DFT results

Formula & Symmetry & Theory & Result \\
\hline
PtRhZn & Cm, no. 8 & r2SCAN & absorptive part of the interband relative permittivity at 3 eV 12; absorptive part of the interband relative permittivity at 5 eV 6.3 \\
LaZn₄Zr & P6/mmm, no. 191 & r2SCAN & absorptive part of the interband relative permittivity at 3 eV 10; absorptive part of the interband relative permittivity at 5 eV 11 \\
Al₄LaMg & P6/mmm, no. 191 & r2SCAN & absorptive part of the interband relative permittivity at 0.5 eV 71; absorptive part of the interband relative permittivity at 0.75 eV 66; absorptive part of the interband relative permittivity at 1 eV 65; absorptive part of the interband relative permittivity at 1.25 eV 41; absorptive part of the interband relative permittivity at 1.5 eV 33; absorptive part of the interband relative permittivity at 2 eV 24 \\
BaNiPdSn₂ & I-4m2, no. 119 & r2SCAN & absorptive part of the interband relative permittivity at 3 eV 7.3; absorptive part of the interband relative permittivity at 5 eV 7.2 \\
AlRuY₂ & P4/mmm, no. 123 & r2SCAN & absorptive part of the interband relative permittivity at 0.5 eV 16; absorptive part of the interband relative permittivity at 0.75 eV 19; absorptive part of the interband relative permittivity at 1 eV 16; absorptive part of the interband relative permittivity at 1.25 eV 13; absorptive part of the interband relative permittivity at 1.5 eV 18; absorptive part of the interband relative permittivity at 2 eV 20 \\
Ba₂CuGa₅ & Cmcm, no. 63 & r2SCAN & absorptive part of the interband relative permittivity at 0.5 eV 24; absorptive part of the interband relative permittivity at 0.75 eV 30; absorptive part of the interband relative permittivity at 1 eV 23; absorptive part of the interband relative permittivity at 1.25 eV 22; absorptive part of the interband relative permittivity at 1.5 eV 24; absorptive part of the interband relative permittivity at 2 eV 21 \\
Y3TiNi8 & R3m & r2SCAN & absorptive part of the interband relative permittivity at 3 eV 14; absorptive part of the interband relative permittivity at 5 eV 7.0 \\
F₁₉Sr₄Zn₆ & I23, no. 197 & r2SCAN & absorptive part of the interband relative permittivity at 0.5 eV 0.18; absorptive part of the interband relative permittivity at 0.75 eV 0.91; absorptive part of the interband relative permittivity at 1 eV 0.46; absorptive part of the interband relative permittivity at 1.25 eV 0.18; absorptive part of the interband relative permittivity at 1.5 eV 0.16; absorptive part of the interband relative permittivity at 2 eV 0.07 \\